Calculated properties

crystal; symmetry; method; result
RbPbMgCl6; P-31c; r²SCAN+rVV10; enthalpy of formation -1.71 eV atom⁻¹
La2Pd3Ga2; Cmcm; DFT (r2SCAN); "main component Vzz of the EFG tensor at Ga -4.27 ×10²¹ V/m²; EFG asymmetry (Ga) 0.91; Ga NQCC (absolute value) 17.7 MHz; highest NQR transition frequency for Ga 9.97 MHz"
MnFeCrO4; P4122; r²SCAN+U shifted to the HSE06 gap; "static refractive index n(0) 2.23; optical dielectric constant 4.96; index of refraction at 589 nm 2.38; double refraction at long wavelengths 0.004; optical birefringence at 589 nm 0.013; threshold energy for direct absorption of 1 per micrometer 2.71 eV"
Ba4GaGe3; #25; DFT (r2SCAN); "average Bader volume of Ba 31.9 Å3; average Bader volume of Ga 34.3 Å3; average Bader volume of Ge 35.9 Å3"